| Formula | Space group | Theory | Result |
|---|---|---|---|
| rhombohedral In3O3N | R-3m | r2SCAN | electrons per atom (filled shells, In 5s) 0.6; band centre from the valence band top (filled shells, In 5s) -5.08 eV; electrons per atom (filled shells, In 5p) 0.8; band centre from the valence band top (filled shells, In 5p) -3.42 eV; electrons per atom (filled shells, O 2p) 4.9; band centre from the valence band top (filled shells, O 2p) -2.94 eV |
| tetragonal Ti2NbBi | P4/mmm | r2SCAN | absorption of a small sphere in water (400 to 700 nm) 11 μm²/μm³; absorption of a small sphere in water (700 to 1350 nm) 4.1 μm²/μm³ |
| YScS2 | R-3m | r2SCAN | field gradient Vzz (S) -0.03 ×10²¹ V/m² |
| trigonal NaScVCl6 | P-31c | r2SCAN+U | site moments (V) 2.49 μB |
| NiAgBi2 | P-3m1 | r2SCAN | field gradient Vzz (Bi) 12.2 ×10²¹ V/m²; field gradient's asymmetry (Bi) 0.00; quadrupole coupling size (Bi) 124 MHz; highest NQR line (Bi) 20.7 MHz |
| tetragonal Zr2TiAgN | P4/mmm | r2SCAN | quadrupole coupling size (N) 0.482 MHz; highest NQR line (N) 0.371 MHz |
| orthorhombic Pd6Zn5Sb | Cmmm | r2SCAN | plasma frequency 5.18 eV; rms Fermi velocity 6.40 ×10⁵ m/s; resistivity times mean free path 13.5 ×10⁻¹⁶ Ω m²; lowest plasma frequency 4.71 eV; highest plasma frequency 5.96 eV; resistivity times mean free path along best axis 11.1 ×10⁻¹⁶ Ω m² |
| K(NH3)2Cl | C2/c | r2SCAN+rVV10 | electron mass within layers 0.47 m_e; electron density of states mass 0.47 m_e; effective density of conduction states at 300 K 8.2e+18 per cm³; distance to the next conduction band 2.54 eV; hole mass 6.6 m_e; hole mass within layers 6.8 m_e |
| LiAgH2F8 | P-1 | r2SCAN+rVV10 | hole mass (at 14° from the normal to the ac plane) 3.8 m_e; hole mass (at 14° from a) 8.8 m_e |
| monoclinic C24H18Cu2I2N4O3 | C2 | r2SCAN+rVV10 shifted to the HSE06 gap | calculated onset above band gap 0.07 eV; onset of direct absorption at 10 per μm 3.05 eV; direct absorption at 589 nm 0.00 per μm; efficiency of an ideal solar cell 0.5 μm thick by direct absorption 11.2 % |
| tetragonal spinel lithium zinc niobate | - | r2SCAN shifted to the HSE06 gap | onset of direct absorption at 1 per μm 4.75 eV; calculated onset above band gap 0.17 eV; onset of direct absorption at 10 per μm 5.50 eV; direct absorption at 589 nm 0.00 per μm; efficiency of an ideal solar cell 0.5 μm thick by direct absorption 0.0 % |
| monoclinic SrGa2As2 | P2/m | r2SCAN shifted to the HSE06 gap | calculated onset above band gap 0.37 eV; onset of direct absorption at 10 per μm 2.20 eV; direct absorption at 589 nm 8.0 per μm; efficiency of an ideal solar cell 0.5 μm thick by direct absorption 20.6 % |